First-principles data

Cu2InAlO4 (C2/m, no. 12), (010) facet, thickness t = 6.1 Å
functional: vdW-DF-C09
ionization potential: 4.96 eV

CdHgZnTe3 (Imm2, no. 44), (010) facet, thickness t = 4.6 Å
functional: PBE
ionization potential: 5.23 eV

GeSi6 (Cm), neutral Ge vacancy (site 1 of 2), 42-atom cell
functional: PBEsol
remark: doubtful: it relaxed to a cell whose proportions differ from the given one's by over 8%
calculated gap between filled and empty levels: 0.000 eV

ZrO2 (P42/nmc), (100) surface, 9.1 Å film
functional: PBE
ionization potential: 5.07 eV